rev-vdW-DF2 run on reaction Al(CH3)* → Al* + CH3* on Al/Ir-terminated IrAl(110) precovered with 9.8 Al per nm², supercell area of 1.02 nm² (remark: the search may have missed a lower arrangement of the layer) finished: length of the breaking Al-C bond in the transition state = 2.14 angstrom, imaginary frequency of the transition state (magnitude, rigid slab) = 106 cm⁻¹, net adsorbate charge at the transition state from Bader analysis = 0.57 e, E_ZPE(TS) − E_ZPE(IS) = -0.04 eV
rev-vdW-DF2 run on the reaction Al(Me-amd)(CH3)2* → Al(Me-amd)(CH3)* + CH3* on Al/Cu-terminated θ-CuAl2(101), Me-amd: N,N'-dimethylacetamidinate finished: length of the breaking Al-C bond in the transition state = 2.50 angstrom, imaginary frequency of the transition state (magnitude, rigid slab) = 94 cm⁻¹, net adsorbate charge at the transition state from Bader analysis = -0.32 e, E_ZPE(TS) − E_ZPE(IS) = -0.02 eV